## K2Cu3RuF12 (C2)
r2SCAN results
average volume per atom: 15.4 Å^3/atom

## TiRhIr4 (Cmmm, No. 65)
r2SCAN results
average volume per atom: 14.2 Å^3/atom

## BaMn2C2 (I4/mmm, No. 139)
r2SCAN results
average volume per atom: 15.3 Å^3/atom

## MgNb4VO12 (P1)
r2SCAN+U results
average volume per atom: 12.1 Å^3/atom

## CaAgAu2Ga (I-4m2)
r2SCAN results
average volume per atom: 20.9 Å^3/atom

## Ti4NiGa3 (Pmm2, No. 25)
r2SCAN results
average volume per atom: 15.4 Å^3/atom

## MgPd2Al9 (I41/amd, No. 141)
r2SCAN results
average volume per atom: 16.8 Å^3/atom

## Li4NiMn3(PO4)4 (Pm, No. 6)
r2SCAN+U results
average volume per atom: 10.5 Å^3/atom

## EuMg5As4 (P-3m1, No. 164)
r2SCAN results
average volume per atom: 22.7 Å^3/atom

## Ca5Cu2Au (I4/mcm, No. 140)
r2SCAN results
average volume per atom: 26.9 Å^3/atom

## PdCuGa6 (C2/m, No. 12)
r2SCAN results
average volume per atom: 16.8 Å^3/atom

## Y2PdSi3 (Imm2)
r2SCAN results
average volume per atom: 19.4 Å^3/atom

## Ca2Pd3Au3 (Pmmm, No. 47)
r2SCAN results
average volume per atom: 17.9 Å^3/atom

## CeCl3F (C2/m)
r2SCAN+rVV10 results
average volume per atom: 23.0 Å^3/atom

## KHg2AuBr8 (P-1, No. 2)
r2SCAN+rVV10 results
average volume per atom: 33.1 Å^3/atom

## Ca2NbNi3As4 (P-4m2, No. 115)
r2SCAN results
average volume per atom: 17.2 Å^3/atom